MACE-MPA-0 (machine-learned potential) run on orthorhombic Fe₂CoNi₂Ir₇ [Cmm2], 2:2 superlattice finished: enthalpy of formation = 0.00 eV per atom
GGA-PBEsol run on tetragonal V₂Cu₂AlIn [P4mm], 1:1 superlattice finished: density of states within about 0.4 eV of the Fermi energy = 0.591 states/eV per atom
PET-OMat-S (machine-learned potential) run on MgIrZn [Amm2] finished: enthalpy of formation = -0.32 eV per atom
r²SCAN+D3(BJ) run on monoclinic TiSnSe₄ [C2/m] finished: mean nearest-neighbour (NN) distance of selenium for a coordination number of 3 = 2.640 angstrom
r²SCAN+D3(BJ) run on monoclinic Zr₂Ti₂TeSSe₆ [Pm], 2:2 superlattice finished: enthalpy of formation = -1.38 eV per atom
r²SCAN run on rhombohedral Ba₂PtAu [R3m] finished: enthalpy of formation = -0.70 eV per atom
r²SCAN run on tetragonal RhAl₄ [I4/m] finished: mean atomic volume = 14.6 Å^3/atom
GGA-PBEsol run on CaMgPb2P4 [I-4], 1 + 1 superlattice finished: me* = 0.11 m_e
r²SCAN run on Sn6TeSe [Pmm2], 2 + 2 superlattice (remark: doubtful: differences from other cells or methods may come from unequal k-meshes, smearings or other settings) finished: density of states within about 0.4 eV of the Fermi energy = 0.364 states/eV per atom
EAM (force field) run on tetragonal TaTiW₂ [P4/mmm], 1:1 superlattice finished: VRH shear modulus G = 100.8 GPa, Hill-averaged Young's modulus = 262.1 GPa, Poisson's ratio νH in the Hill approximation = 0.300, isotropic aggregate VP = 4.876 km/s, speed of sound (shear waves, polycrystal) = 2.606 km/s, Debye temperature derived from elastic moduli = 339.1 K
PET-OMat-S (machine-learned potential) run on tetragonal HfCoPdIn [P4/nmm] finished: C44 = 78.16 GPa, Poisson's ratio νH in the Hill approximation = 0.361, isotropic aggregate VP = 4.222 km/s, speed of sound (shear waves, polycrystal) = 1.967 km/s, Debye temperature derived from elastic moduli = 258.6 K
MACE-MPA-0 (machine-learned potential) run on monoclinic Ag₄Pb₂Se₃S₃ [Cm], 1:1 superlattice finished: Debye temperature derived from elastic moduli = 124.5 K
r²SCAN run on orthorhombic V₂Ru₂CoNiPt₂ [Pmmm], 2:2 superlattice finished: density ρ = 13.02 g/cm3, mean distance to the closest neighbouring atom = 2.578 angstrom, lattice constant a = 3.588 angstrom, b-axis lattice constant = 3.702 angstrom, unit-cell parameter c = 15.59 angstrom, mean nearest-neighbour (NN) distance of nickel for a coordination number of 12 = 2.646 angstrom
WC run on tetragonal Hf₂Zn [I4/mmm] finished: density of states within about 0.4 eV of the Fermi energy = 0.737 states/eV per atom
SevenNet-l3i5 (machine-learned potential) run on rhombohedral LiSmTe₂ [R-3m] finished: C44 = 9.38 GPa, Γ-point frequency of the computational cell's topmost phonon branch = 193.0 cm-1, Poisson's ratio νH in the Hill approximation = 0.327, isotropic aggregate VP = 2.968 km/s, speed of sound (shear waves, polycrystal) = 1.506 km/s, Debye temperature derived from elastic moduli = 162.5 K
SCAN run on orthorhombic RhSnPb [Cmce], 1:1 superlattice finished: density of states within about 0.4 eV of the Fermi energy = 0.429 states/eV per atom